Compound & Case & Theory & Remark & Result \\
\hline
the reaction CH3O* → HCHO* + H* on Cu(111) & - & rev-vdW-DF2 & this method missed its lab check & activation energy from the adsorbed reactant 1.28 eV \\
decomposition of adsorbed CH₂C(C)C to adsorbed CH₂CC and adsorbed atomic carbon on the Ru(0001) surface & - & r2SCAN+rVV10//rev-vdW-DF2 & the same calculation in rev-vdW-DF2 missed its lab check & activation energy from the adsorbed reactant 0.55 eV \\
the reaction SiFN(CH3)2* → N(CH3)2* + SiF* on Si-terminated tetragonal WSi2(112) & - & optB88-vdW//rev-vdW-DF2 & the same calculation in rev-vdW-DF2 missed its lab check; the surface itself rearranges & activation energy from the adsorbed reactant 0.17 eV \\
the reaction AlClF2* → AlClF* + F* on Al/Ni-terminated NiAl(110) & - & rev-vdW-DF2 & this method missed its lab check & activation energy from the adsorbed reactant 0.78 eV; transition-state energy referenced to the vapour-phase reactant -1.12 eV \\
the reaction Co(PF3)4* → Co(PF3)3* + PF3* on Co/Si-terminated CoSi(100) & - & RPBE//rev-vdW-DF2 & the path may rise further; only an estimate, as no saddle converged & activation energy from the adsorbed reactant 0.64 eV \\
surface reaction SiFI₂(a) → SiFI(a) + I(a) on the Si termination of hexagonal MoSi₂(101̄1) & - & rev-vdW-DF2 & this method missed its lab check; an adsorbate has partly split; the surface itself rearranges & activation energy from the adsorbed reactant 0.18 eV \\
surface reaction Si₂H₆_ads → SiH₃SiH₂_ads + H_ads on Ir(111) with 7.8 × 10¹⁴ cm⁻² of preadsorbed Si & surface cell area 1.03 nm² & rev-vdW-DF2 & this method missed its lab check on clean surfaces' barriers & activation energy from the adsorbed reactant 0.30 eV; reverse activation barrier from the separately adsorbed products 1.37 eV; transition-state energy referenced to the vapour-phase reactant -0.05 eV \\
CH₃C(CH₃)NCCHN* dissociation to CH₃C(CH₂)NCCHN* + H* on the CoAl(110) surface exposing both Al and Co & - & r2SCAN+rVV10//rev-vdW-DF2 & the same calculation in rev-vdW-DF2 missed its lab check; the energy of spin polarization is rev-vdW-DF2's; the slab's lower magnetic state isn't used & activation energy from the adsorbed reactant 0.82 eV \\
the reaction cyclo[CCCHCHCH]* → CCHCHCHC* on Al-terminated γ-TiAl(110) & - & r2SCAN+rVV10//rev-vdW-DF2 & the same calculation in rev-vdW-DF2 missed its lab check; the slab's lower magnetic state isn't used & activation energy from the adsorbed reactant 0.23 eV \\
reaction Ta(N(CH3)2)4(NH2)* → Ta(HN(CH3)2)(N(CH3)2)3(NH)* on N-terminated ε-TaN(10-11) & - & rev-vdW-DF2 & this method missed its lab check & activation energy from the adsorbed reactant 1.04 eV \\
dissociation of adsorbed MoO(C₂H₅)F₃ into adsorbed MoO(C₂H₄)F₃ and H on Mo(110) & - & rev-vdW-DF2 & this method missed its lab check & activation energy from the adsorbed reactant 0.67 eV \\
cleavage of the Al–N(CH₃)₂ bond in adsorbed Al(N(CH₃)₂)F₂, yielding AlF₂* + N(CH₃)₂*, on Al/Rh-terminated RhAl(110) & - & RPBE//rev-vdW-DF2 & - & activation energy from the adsorbed reactant 0.86 eV; transition-state energy referenced to the vapour-phase reactant -0.39 eV \\